monoclinic SnGeSe₄ (space group P2/m), isolated sheet, 1L by optB86b-vdW (remark: doubtful: it includes the strain energy of another functional's geometry) → formation energy -0.1 eV per atom
trigonal Mg₂CdZnO₄ (space group P3m1), neutral missing Zn atom, 32-atom simulation cell by DFT (LDA) → net spin moment of the cell 1.996 μB, largest spin moment on one atom 0.427 μB
rhombohedral GaAl₄As₄Sb (space group R3m), (112̄0)-oriented surface, t_film = 4.1 Å by DFT-PBE → electron affinity 3.6 eV
Cd4HgSSe4 (space group R3m) by DFT-PBE (remark: doubtful: it includes the strain energy of another functional's geometry) → formation energy -0.5 eV per atom
Ge2Si3C3Sn2 (space group P3m1) by rSCAN → density of states within about 0.4 eV of the Fermi level 0.079 states/eV per atom
monoclinic CdZn₃O₄ (space group Pm) by DFT-PBE → volume 13 Å³ per atom
CuZr₂, (001)-cut slab, around 11 angstroms thick, outermost zirconium swapped out for hafnium by DFT-PBEsol → magnetic moment 0.3 μB per atom
Td-WTe₂, As-on-Te substitution (site 3 of 4), 1-in-16 replacement by r²SCAN+rVV10 (remark: doubtful: it includes the strain energy of another functional's geometry) → substitution energy 0.5 eV
tetragonal CsSnI₂Cl (space group P4/mmm) by DFT-HSE06 → computed band gap 0.9 eV
ZnSe by DFT-PBE → formation energy -0.7 eV per atom; vs experimental value: formation enthalpy = -168 kJ/mol (cubic)
monoclinic NiZnS₄ (space group P2₁/c) by DFT-r2SCAN → formation energy -0.4 eV per atom
CoPtNi (space group P4/nmm), (100) surface, 3.9 Å film by DFT-PBE (remark: doubtful: it includes the strain energy of another functional's geometry) → surface energy 2.3 J/m²